Computed values

the aqueous equilibrium [Co(C2O4)(H2O)4]⁺ + C2O4²⁻ ⇌ [Co(C2O4)2(H2O)2]⁻ + 2 H2O, ligand, in any protonation state: oxalate
functional: PBE0-D3(BJ)/SMD//B3LYP-D4 with no outer waters
remark: the same calculation in ωB97M-V/SMD missed its lab check; the method's mean absolute error on like measurements is 10.0 log units
log10 of the binding constant at 25 °C: 23.2